Calculated properties

At the r2SCAN meta-GGA level, Se at the Cu(111)/TiN(111) coincidence interface with N-terminated TiN (one solute per 0.66 nm² of interface, lattice-matched at 4:3 surface cells with a 30° twist, mismatch strain of -2.4% and -2.4% taken up by TiN) (remark: not checked against measurements; an idealized interface, with no sites tried inside the TiN) shows a segregation energy at the most stable site, relative to a substitutional site in bulk Cu (negative = favorable segregation) of 0.18 eV. According to r2SCAN meta-GGA, Cr segregated at the Σ5 (210)[001] symmetric tilt grain boundary in fcc Cu (Cu substitutional site, 1.1 Å off the boundary plane, 1 solute/0.86 nm²) (remark: this method missed its lab check) has a ΔE_seg (bulk Cu substitutional reference, negative = exothermic segregation) of 0.17 eV. According to GGA-PBEsol, W at the coincidence heterointerface of Cu(111) on Si-terminated 3C-SiC(111) (one solute per 0.72 nm² of interface, lattice-matched at 13:9 surface cells with a 13.9° twist, mismatch strain of -1.4% and -1.4% taken up by SiC) (remark: not checked against measurements; an idealized interface, with no sites tried inside the SiC) has a segregation energy at the most stable site, relative to a substitutional site in bulk Cu (negative = favorable segregation) of -1.13 eV. At the RPBE level, Be dopant at the coincident-lattice interphase boundary between Cu(111) and body-centred cubic Ta(110) (1 solute per 0.78 nm², 14:10 surface unit cell match, twist angle 10.2°, Ta strain 3.1% and -2.7%) (remark: not checked against measurements; an idealized interface, with no sites tried inside the Ta) shows a segregation energy at the most stable site, relative to a substitutional site in bulk Cu (negative = favorable segregation) of -0.21 eV. According to r2SCAN meta-GGA, tungsten at the coincidence-lattice interface of copper (111) with the nitrogen-terminated (0001) face of WC-type TaN (one solute per 0.66 nm² of interface, lattice-matched at 4:3 surface cells with a 30° twist, mismatch strain of -0.6% and -0.6% taken up by TaN) (remark: not checked against measurements; an idealized interface, with no sites tried inside the TaN; the two sides sheared, so it depends on the coverage) has a segregation energy at the most stable site, relative to a substitutional site in bulk Cu (negative = favorable segregation) of -2.30 eV. At the r2SCAN+rVV10 level, Mn at the coincidence interface of Cu(111) with two sheets of 2H-MoS2 (solute on the most open Cu site, one per 1.04 nm², 19:12 cell match, 6.6° rotation, MoS2 strain -0.2% and -0.2%) (remark: not checked against measurements; an idealized interface, with no sites tried inside the MoS2) shows a ΔE_seg (bulk Cu substitutional reference, negative = exothermic segregation) of 0.01 eV.